DFT results

yttrium scandium silicide (Y<sub>2</sub>Sc<sub>3</sub>Si<sub>4</sub>) (No. 62) by LDA => density 4.07 g/cc, signed distance to the hull of all other phases (positive above) -32 meV per atom, N(E<sub>F</sub>) 0.94 per eV per atom